Simulation summary

HfZrO4 (space group Pc), La on Hf's site, polar orthorhombic phase, Hf and Zr in alternate (001) planes, charge 0, spin 1/2, about C1 symmetry, nucleus: Zr with 7 O at 2.03 to 2.27 Å, 2.27 Å from the atom with the most spin
functional: r²SCAN on HSE06 geometries
remark: a lower, rearranged state exists; the defect's images may have set the spin's place; the isotropic part is numerically unsure by about 3 MHz; the isotropic part lacks core polarization; in a test radical the isotropic part was over 25% off the all-electron value
isotropic ⁹¹Zr HFCC: 4.33 MHz